{"compound": "Al2GaP3", "space_group": "#44", "system": "at p = 2 GPa", "method": "vdW-DF3-opt2", "V/N [Å3/atom]": 20.1}
{"compound": "Hg3BeS2Se2", "space_group": "#42", "method": "PET-MAD-S 1.6 (machine-learned potential)", "polycrystalline transverse sound velocity [km/s]": 1.735, "Debye temperature derived from elastic moduli [K]": 200.4}
{"compound": "GaAlRb2SiGe", "space_group": "#8", "method": "PET-MAD-S 1.6 (machine-learned potential)", "G_Hill [GPa]": 24.29, "polycrystalline Young's modulus (Hill) [GPa]": 58.62, "highest Γ-point phonon frequency of the simulation cell [cm-1]": 428.6, "mixing energy relative to Rb2Ga2SiGe and Rb2Al2SiGe in the P-6m2 structure [meV atom⁻¹]": 0.677, "Poisson's ratio (Voigt–Reuss–Hill average)": 0.206, "longitudinal wave velocity of the polycrystalline aggregate [km/s]": 4.385}
{"compound": "vanadium aluminum carbide (V2AlC)", "space_group": "#160", "method": "HSE", "DOS within ~0.2 eV of EF [states/eV per atom]": 0.417, "mean Fermi velocity ⟨vF⟩ [10⁵ m/s]": 4.254}
{"compound": "dizirconium carbide (Zr2C)", "space_group": "#162", "method": "HSE", "V/N [Å3/atom]": 16.8}
{"compound": "NbPtGa", "space_group": "F-43m", "method": "SCAN", "CBM effective mass [mₑ]": 0.17}
{"compound": "BiSbO3", "space_group": "#33", "system": "ε_[100] = +1.5%, uniaxial", "method": "SevenNet-0 (machine-learned potential)", "total energy per atom referenced to zero strain [meV atom⁻¹]": 0.552, "uniaxial tensile stress (negative in compression) [GPa]": 0.644}
{"compound": "LiSc2In", "space_group": "Cmcm", "method": "r²SCAN", "V/N [Å3/atom]": 21.6}
{"compound": "IrSi2", "space_group": "#140", "method": "HSE", "formation enthalpy [eV per atom]": -0.46}
{"compound": "TiZrTe4", "space_group": "#10", "system": "ε_[001] = -1%, uniaxial", "method": "PBEsol+DMFT", "maximum dynamically screened moment of a d shell in the paramagnetic state [μ_B]": 0.113, "largest instantaneous d-electron local moment [μ_B]": 1.537, "mass enhancement factor": 1.095}
{"compound": "Mg2Cd3S4Te", "space_group": "#160", "method": "HSE", "theoretical bandgap energy [eV]": 1.43}
{"compound": "TaZrScO6", "space_group": "#102", "system": "ε_biax = +2.4% in the (001) plane", "method": "MACE-MPA-0+D3(BJ) (machine-learned potential)", "V/N [Å3/atom]": 12.8}